When TlZrSe2 (space group P63/mmc) (no spin) is calculated with DFT-r2SCAN, the volume is 25 Å³/atom.
We ran DFT-r2SCAN on Nb2VOs3 (space group P63/mmc) and found that its formation energy per atom is -0.2 eV atom⁻¹.